According to Boltzmann equation in r2SCAN, VSe (P6₃/mmc, no. 194) (remark: without scattering by spins) has a r2SCAN anisotropy ratio (max/min) of the lattice thermal conductivity κ_L at room temperature of 1.6, a r2SCAN phonon thermal conductivity κ_ph in the direction of poorest heat conduction at room temperature of 15.3 W/(m·K) and a BTE-calculated mean phonon thermal conductivity κ_ph at room temperature using the r²SCAN functional of 18.17 W/(m·K).

At the Boltzmann equation in r2SCAN level, NbSiO4 (I41/amd) (remark: without scattering by spins) shows a r2SCAN anisotropy ratio (max/min) of the lattice thermal conductivity κ_L at room temperature of 1.6, a r2SCAN phonon thermal conductivity κ_ph in the direction of poorest heat conduction at room temperature of 17.94 W/(m·K) and a BTE-calculated mean phonon thermal conductivity κ_ph at room temperature using the r²SCAN functional of 21.27 W/(m·K).

According to Boltzmann equation in r2SCAN, CdMn₅Al₄As₄Se₆ (Pm, no. 6) (remark: without scattering by spins) has a r2SCAN anisotropy ratio (max/min) of the lattice thermal conductivity κ_L at room temperature of 2.2, a r2SCAN phonon thermal conductivity κ_ph in the direction of poorest heat conduction at room temperature of 3.97 W/(m·K) and a BTE-calculated mean phonon thermal conductivity κ_ph at room temperature using the r²SCAN functional of 6.09 W/(m·K).

According to Boltzmann equation in r2SCAN, KLuMg₆S₈ (Fm-3m, no. 225) has a r2SCAN anisotropy ratio (max/min) of the lattice thermal conductivity κ_L at room temperature of 1, a r2SCAN phonon thermal conductivity κ_ph in the direction of poorest heat conduction at room temperature of 2.01 W/(m·K), an average frequency-normalised phonon broadening at room temperature at the r2SCAN level of 6.1 % and a BTE-calculated mean phonon thermal conductivity κ_ph at room temperature using the r²SCAN functional of 2.01 W/(m·K).